DFT results

| Formula | Symmetry | Functional | Result |
|---|---|---|---|
| CrB-type YGe | Cmcm | optB88-vdW | enthalpy of formation -0.94 eV/atom |
| MnYCsCl6 | P312 | r2SCAN meta-GGA | volume per atom 34.1 Å³/atom |